DFT (LDA) predicts that GeP2 [Pa-3] has a cell volume per atom of 17.1 Å3/atom.